Computed values

Calculations on LaFe$_{4}$Al$_{8}$ (space group I4/mmm) with DFT-r2SCAN yield a DOS within ~0.4 eV of E$_{F}$ of 0.511 states/eV per atom, a spin polarisation in the vicinity of the Fermi level of -40.81 % and a max. atomic spin moment m$_{s}$ of 2.148 μ_B.